TASK predicts that Ag2In3AsS4 (space group #36) has a computed direct–fundamental bandgap difference (TASK) of 0.00 eV.

TASK gives In5Al4P9 (space group #119) a computed direct–fundamental bandgap difference (TASK) of 0.13 eV.

TASK gives CuAu-ordered GaAlN2 (space group P-4m2) a computed direct–fundamental bandgap difference (TASK) of 0.00 eV.

TASK predicts that rock-salt YN (space group Fm-3m) has a computed direct–fundamental bandgap difference (TASK) of 0.42 eV.

TASK gives InSiPS (space group P63mc) a computed direct–fundamental bandgap difference (TASK) of 1.00 eV.

TASK predicts that Ga4GeSe4 (space group #82) has a computed direct–fundamental bandgap difference (TASK) of 0.00 eV.

TASK gives Rb2Cu2TiTe4 (space group #132) a computed direct–fundamental bandgap difference (TASK) of 0.09 eV.

TASK gives LiGaNbN3 (space group #4) a computed direct–fundamental bandgap difference (TASK) of 0.11 eV.

TASK predicts that ZrSe2S (space group P21/m) has a computed direct–fundamental bandgap difference (TASK) of 0.13 eV.

TASK predicts that CaCdO2 (space group P4/mmm) has a computed direct–fundamental bandgap difference (TASK) of 0.89 eV.

TASK gives BeTi2O5 (space group Cmcm) a computed direct–fundamental bandgap difference (TASK) of 0.05 eV.

TASK gives Be2PH (space group #63) a computed direct–fundamental bandgap difference (TASK) of 0.00 eV.

TASK predicts that KBaTiNbO6 (space group R3m) has a computed direct–fundamental bandgap difference (TASK) of 0.00 eV.

TASK gives AgInSiSe4 (space group #82) a computed direct–fundamental bandgap difference (TASK) of 0.23 eV.

TASK gives CrVO4-type TiSiO4 a computed direct–fundamental bandgap difference (TASK) of 0.09 eV.

TASK gives Mg2GaAlO5 (space group Ima2) a computed direct–fundamental bandgap difference (TASK) of 0.00 eV.